Simulation summary

- α-Al2O3 in R-3c, Cl on O's site next to Ga on Al's site: PBE0 (remark: some electrons of Ga_Al(-2) may be the host's own) binding energy E_b ((Cl_O-Ga_Al)^{-1} from Cl_O^{+1} + Ga_Al^{-2}, energy released on pairing) 1.92 eV